With DFT (r2SCAN), we obtain for a thin film exposing the (110) face of AlOs (thickness ≈ 11 Å) a density of electronic states g(E) within roughly 0.2 eV on either side of the Fermi level of 0.852 states/eV per atom. With DFT-PBEsol, we obtain for the (10-10) surface of HCoO$_{2}$ (R-3m, no. 166) (4.9 Å thick layer) a surface energy σ of 2.40 J/m2.